[rev-vdW-DF2//r2SCAN+rVV10] clean ruthenium (0001) surface, reaction [C2F3O2]* + HfCl4 → Cl* + [C2F3O2]HfCl3* at a full inhibitor layer of CF3COOH (bound by CF3COOH → C2O2F3* + ½ H2; 6.3 per nm²), in-plane cell area 1.57 nm² (remark: not checked against measurements; from a constrained structure, not a true saddle; the top may be a constrained point on the way into the layer): transition-state energy relative to the separated reactants = 2.13 eV
[transition-state theory on optB88-vdW//r2SCAN+rVV10] bare TiN(100) slab, reaction [C8H17O3P]H* + MoCl5 → [C8H17O3P]MoCl4* + HCl at a full inhibitor layer of octylphosphonic acid (bound by OctPO3H2 → PC8H18O3* + ½ H2; 5.0 per nm²), less one molecule per cell,, A = 1.78 nm², P = 10 Pa (remark: not checked against measurements; an unconfirmed saddle; each molecule is taken to wait as the bound ion; the adsorbed precursor is ionized, so this holds only at about one per cell; the separated products may be too high; with estimated vibrations): log10(r_net / s⁻¹) per site at 250 °C, competing reactions neglected = -5.5, log10(r_net / s⁻¹) per site at 400 °C, competing reactions neglected = -3.6, log10(r_net / s⁻¹) per site at 550 °C, competing reactions neglected = -3.3
[HSE06-D3(BJ)//r2SCAN+rVV10] amorphous MoO3 with 4.1 OH/nm² (model of the native oxide on Mo), reaction [C2H3O2]* + MoCl5 → Cl* + [C2H3O2]MoCl4* at a full inhibitor layer of acetic acid (bound by AcOH + OH* → C2H3O2* + H2O; 4.1 per nm²), in-plane cell area 1.46 nm² (remark: not checked against measurements; a structure isn't fully relaxed; one patch of a glass that a learned potential made; the reference layer relaxed to a lower form): reaction energy before product desorption, relative to the separated reactants = -0.94 eV
[optB88-vdW//r2SCAN+rVV10] clean cobalt (0001) surface, reaction [C4H9O3P]H* + MoO2Cl2 → [C4H9O3P]MoOCl2(OH)* at a full inhibitor layer of butylphosphonic acid (bound by BuPO3H2 → PC4H10O3* + ½ H2; 5.4 per nm²), in-plane cell area 1.47 nm² (remark: not checked against measurements; a higher saddle may lie on the way; an unconfirmed saddle): transition-state energy relative to the separated reactants = 2.00 eV, transition-state energy relative to the adsorbed state = 2.50 eV